DFT results

- Ir [Fm-3m], cleavage through a sheet of Mn on Ir sites in the (111) plane, 3.91 Mn per nm² or 1 per 4 primitive cells of the plane, neutral cell, cut between atomic planes 2.22 Å apart: r2SCAN+rVV10 on r2SCAN geometries (remark: the same calculation in r2SCAN missed its lab check) change in relaxed ideal work of fracture per Mn atom (energy at the new surface minus that in the bulk, negative if embrittling) -0.18 eV, relaxed (W_sep − W_sep,pure)/W_sep,pure -1.9 %
- titanium(III) nitride [Fm-3m], cleavage through a sheet of Mn on Ti sites in the (100) plane, Mn at 2.79 atoms per nm² = 1 per 4 primitive cells of the plane, no net charge, fracture between atomic planes spaced 2.12 Å, Ti+N-terminated on both sides: r2SCAN+rVV10 on r2SCAN geometries (remark: not checked against measurements) change in relaxed ideal work of fracture per Mn atom (energy at the new surface minus that in the bulk, negative if embrittling) -0.53 eV, relaxed (W_sep − W_sep,pure)/W_sep,pure -6.6 %, ideal work of separation to form two relaxed surfaces 3.34 J/m2